{"compound": "reaction Ru(cymene)(tmm)* → Ru(CH2C(CH)CH2)(cymene)* + H* on Ru(0001) precovered with 5.0 H per nm²", "system": "1.59 nm² cell, cymene: p-cymene, tmm: trimethylenemethane", "method": "harmonic transition-state theory on r2SCAN+rVV10//rev-vdW-DF2", "remark": "the same calculation in rev-vdW-DF2 missed its lab check on clean surfaces' barriers; the search may have missed a lower arrangement of the layer; may be too fast, as any rise to the separated fragments isn't counted", "log10 of the forward rate constant in s⁻¹ (200 °C)": 6.6, "log10 of the forward rate constant in s⁻¹ (300 °C)": 7.8, "log10 of the forward rate constant in s⁻¹ (400 °C)": 8.7}
{"compound": "MoCl4* + H* → MoCl3* + HCl* over Mo(110) at an H precoverage of 10.7 per nm²", "system": "1.12 nm² cell", "method": "harmonic transition-state theory on optB88-vdW//rev-vdW-DF2", "remark": "the same calculation in rev-vdW-DF2 missed its lab check on clean surfaces' barriers; it may split as it lands; the barrier may be too high, as the path starts above the reactants' lowest state; only an estimate, as no saddle converged; may be too fast, as any rise to the separated fragments isn't counted", "log10 of the forward rate constant in s⁻¹ (200 °C, per site at unit coverages)": -13.8, "log10 of the forward rate constant in s⁻¹ (300 °C, per site at unit coverages)": -8.9, "log10 of the forward rate constant in s⁻¹ (400 °C, per site at unit coverages)": -5.5}